Simulation summary

Compound; Symmetry; System; Method; Cell parameter a [Å]; c [Å]; Mean dopant–neighbour distance over the 4 closest atoms [Å]; Change in cell volume per atom [%]
Cd2 Hg5 Te7; I-4m2; Tl_Hg (site 1 of 3), 1 in every 10 substituted; r2SCAN; 4.676; 46.16; 3.012; 1.652